bare β-Si3N4(10-10), N atom (in C6H17HfN3; bonded to 2 C and Hf, and to Si of the surface) of reacted Hf(NMe2)4 (split into C6H17HfN3 (on N and Si), H (on N) and C2H6N (on Si)), coverage 0.76 per nm²; r²SCAN+rVV10 (remark: other products may be lower); r(N-C) 1.48 Å; r(N-Hf) 2.54 Å; r(N_ads–Si_surf) 1.81 Å; height h above the top non-H atom of the adsorbate-free slab 2.2 Å
pristine AlN(10-10), N atom (bonded to 2 C and Hf) of adsorbed HfCp(NMe2)3 (with a ligand detached from its metal), at a coverage of 0.59/nm²; r²SCAN+rVV10 (remark: partly dissociated, with a bond stretched by over 18%; at best metastable, as a reacted form is lower); r(N-C) 1.45 Å; r(N-Hf) 2.05 Å; height h above the top non-H atom of the adsorbate-free slab 3.8 Å
clean (010) face of orthorhombic NiSi (Pnma, shortest axis b), N atom (bonded to 2 C and Ta, and to Si of the surface) of intact adsorbed Ta(NMe2)5, at a coverage of 0.44/nm²; r²SCAN+rVV10 (remark: the thin slab distorts; the surface is metastable, as it has a lower form; at best metastable, as a reacted form is lower); r(N-C) 1.49 Å; r(N-Ta) 2.20 Å; r(N_ads–Si_surf) 1.98 Å; height h above the top non-H atom of the adsorbate-free slab 2.1 Å
bare (001) surface of C54-TiSi$_2$, N atom (bonded to 2 C and W, and to Ti of the surface) of intact adsorbed W(NtBu)2(NMe2)2, at a coverage of 0.64/nm²; r²SCAN+rVV10 (remark: the thin slab distorts; the surface is metastable, as it has a lower form; partly dissociated, with a bond stretched by over 18%; a bond of the surface opens); r(N-C) 1.47 Å; r(N-W) 2.41 Å; r(N_ads–Ti_surf) 2.08 Å; height h above the top non-H atom of the adsorbate-free slab 2.2 Å
pristine GaN(10-10), N atom (bonded to 2 C, and to Ga of the surface) of intact adsorbed pyridine, at a coverage of 1.01/nm²; r²SCAN+rVV10; r(N-C) 1.34 Å; r(N_ads–Ga_surf) 2.07 Å; height h above the top non-H atom of the adsorbate-free slab 2.0 Å
amorphous Al$_2$O$_3$ surface with OH at an areal density of 7.2 nm⁻², N atom (bonded to 2 C and Si, and to Al of the surface) of intact adsorbed SiH2(NEt2)2, at a coverage of 0.45/nm²; r²SCAN+rVV10 (remark: one small patch, and a learned potential made the glass; the surface is metastable, as it has a lower form); r(N-C) 1.51 Å; r(N-Si) 1.82 Å; r(N_ads–Al_surf) 2.10 Å; height h above the top non-H atom of the adsorbate-free slab 0.2 Å
α-cristobalite SiO2(101) with 2.4 OSiMe3 and 2.4 OH per nm², N atom (in a molecule with no bond to the surface; bonded to 2 C and Mo; one of 2 alike) of intact adsorbed Mo(NtBu)2(NMe2)2, coverage 0.61 per nm²; r²SCAN+rVV10 (remark: one of several forms of this termination); r(N-C) 1.45 Å; r(N-Mo) 1.97 Å; height h above the top non-H atom of the adsorbate-free slab 0.2 Å